Simulation summary

Cd solute atom in the Σ9 (221)/[11̄0] symmetric tilt GB of face-centred cubic Al, substituting on the most open Al site, one solute atom per 0.96 nm² / r2SCAN (remark: this method missed its lab check) / E_seg relative to a substitutional site in bulk Al (negative if bound): -0.30 eV